{"compound": "B2 ZrCu", "system": "-2% biaxial strain in the (111) plane", "method": "r2SCAN", "average band velocity magnitude at E_F [10⁵ m/s]": 3.010}
{"compound": "NiCo6Fe2Si3", "space_group": "I4/mmm", "system": "-2% uniaxial strain along [100]", "method": "PBEsol", "lattice constant c [Å]": 16.84, "ρ [g/cm³]": 8.020, "average nearest-neighbor distance ⟨d_NN⟩ [Å]": 2.364, "shortest Co–neighbor distance in the first coordination shell [Å]": 2.341, "longest Co bond length in the first coordination shell [Å]": 2.786, "⟨ε_⊥⟩ [%]": 0.812}
{"compound": "Pb9Si", "space_group": "R3m", "method": "PET-OMAD-S (machine-learned potential)", "Voigt–Reuss–Hill shear modulus [GPa]": 9.61, "E_VRH [GPa]": 26.14, "elastic stiffness coefficient c11 [GPa]": 44.74, "elastic stiffness coefficient c12 [GPa]": 24.73, "elastic stiffness coefficient c13 [GPa]": 22.18, "elastic stiffness coefficient c33 [GPa]": 51.66}
{"compound": "Li4RbCsBr6", "space_group": "C2/m", "method": "PBEsol", "electron effective mass m* [m₀]": 0.35}
{"compound": "YScN2", "space_group": "P4/mmm", "method": "SevenNet-0 (machine-learned potential)", "lowest zone-center optical phonon frequency (negative if imaginary) [cm-1]": 174.3}
{"compound": "Mn6HfGe6", "space_group": "P6/mmm", "method": "PBEsol", "E_f [eV per atom]": -0.35}
{"compound": "HgPbTe2", "space_group": "R-3m", "method": "HSE06", "calculated bandgap [eV]": 0.00}
{"compound": "ZnCs3Cl5", "space_group": "I4/mcm", "system": "+3% uniaxial strain along [110]", "method": "PBEsol", "remark": "doubtful", "directionally averaged hole effective mass (harmonic mean) [m₀]": 2.181}